Calculated properties

The (112̄0) surface of rhombohedral Sr₄RhO₆ in No. 167 (terminated by 2 Sr, with 2 O beneath, from the bulk band edges) was studied in HSE06, where its electron affinity (EA) equals 2.31 eV. Within r2SCAN+rVV10, the (210) surface of monoclinic Bi(TeO₃)I in No. 14 (Bi-terminated, with BiTeO₂ beneath, from the bulk band edges) is found to have an electron affinity (EA) of 2.87 eV. The (100) surface of monoclinic SiSeS in No. 14 (Se-terminated, with S beneath, from the bulk band edges) was studied in HSE06, where its electron affinity (EA) equals 3.08 eV. The (001) surface of triclinic Mg₂Ta₂O₇ in No. 2 (terminated by a half layer of O, with O and Mg beneath, from the bulk band edges) was studied in r²SCAN, where its electron affinity (EA) equals 3.41 eV. The (10-1) surface of YO(OH) in P21/m (ending in H over O, from the bulk band edges) was studied in HSE06, where its electron affinity (EA) equals 0.65 eV. The (201̄) surface of monoclinic ordered CuAlTe₀.₅S₁.₅ in No. 5 (Cu-terminated, with S beneath, from the bulk band edges) was studied in HSE06, where its electron affinity (EA) equals 3.57 eV. The (401̄) surface of monoclinic SrSe₂F₁₀ in No. 15 (terminated by a half layer of F, with SeF, F, F, a half layer of F, Sr, 2 F, F, F, SeF, SeF, F, F, 2 F and Sr beneath, from the bulk band edges) was studied in HSE06, where its electron affinity (EA) equals 2.59 eV. The (100) surface of Cr4GeS8 in F-43m (ending in 2 S over 2 S and 2 Cr, from the bulk band edges) was studied in HSE06, where its electron affinity (EA) equals 5.44 eV. The (001) surface of Ag2SiS3 in P21/c (ending in half a plane of Ag over 2 S, Ag, S, 2 Si, S, Ag, 2 S and 2 Ag, from the bulk band edges) was studied in HSE06, where its electron affinity (EA) equals 3.56 eV. Within HSE06, the (010) surface of monoclinic AgGaTeSe in No. 9 (GaSe-terminated, with AgTe beneath, from the bulk band edges) is found to have an electron affinity (EA) of 4.38 eV. The (101) surface of tetragonal BaCuTeF in No. 129 (Te-terminated, with CuF beneath, from the bulk band edges) was studied in HSE06, where its electron affinity (EA) equals 2.55 eV. Within r2SCAN+rVV10, the (210) surface of cubic ordered Cd₀.₂₅Zn₀.₇₅Te in No. 215 (terminated by a half layer of CdZn, with Te beneath, from the bulk band edges) is found to have an electron affinity (EA) of 3.85 eV. Within HSE06, the (001) surface of monoclinic HfSe₃ in No. 11 (terminated by 2 Se, with Hf beneath, from the bulk band edges) is found to have an electron affinity (EA) of 4.83 eV. The (100) surface of pyrite-type MgF₂ (F-terminated, with Mg beneath, from the bulk band edges) was studied in r²SCAN, where its electron affinity (EA) equals 1.82 eV. Within r²SCAN, the (010) surface of K2SrCu(NO2)6 in Fmmm (ending in 2 O over SrCuN4O4, from the bulk band edges) is found to have an electron affinity (EA) of 4.62 eV. The (101) surface of Cu2InGaSe4 in I-4 (ending in Se over In, Se and Ga, from the bulk band edges) was studied in r²SCAN, where its electron affinity (EA) equals 4.79 eV. Within r²SCAN, the (210) surface of monoclinic SrGa₂As₂ in No. 10 (Ga-terminated, with 2 Ga beneath, from the bulk band edges) is found to have an electron affinity (EA) of 2.85 eV. The (001) surface of SrTa2V2O11 in Cm (ending in half a plane of SrO2 over V, from the bulk band edges) was studied in r²SCAN, where its electron affinity (EA) equals 2.90 eV. The (001) surface of tetragonal Ca₃Mn₂O₆ in No. 139 (Mn-terminated, with 2 O beneath, from the bulk band edges) was studied in HSE06, where its electron affinity (EA) equals 1.81 eV. The (001) surface of monoclinic SrAl₂O₄ in No. 5 (Sr-terminated, with O beneath, from the bulk band edges) was studied in r²SCAN, where its electron affinity (EA) equals 1.37 eV. The (100) surface of PbZrO3 in Amm2 (ending in PbO over ZrO2, from the bulk band edges) was studied in HSE06, where its electron affinity (EA) equals 2.28 eV. The (100) surface of CuAu-ordered Ga₀.₅Al₀.₅As in No. 115 (GaAs-terminated, with AlAs beneath, from the bulk band edges) was studied in HSE06, where its electron affinity (EA) equals 3.74 eV. The (100) surface of tetragonal BaCa₄Cu₂N₄ in No. 130 (terminated by a half layer of Ba, with CaN beneath, from the bulk band edges) was studied in HSE06, where its electron affinity (EA) equals 1.18 eV. The (101̄4) surface of ilmenite-type ZnSnO₃ in No. 148 (O-terminated, with 2 O beneath, from the bulk band edges) was studied in r²SCAN, where its electron affinity (EA) equals 5.58 eV.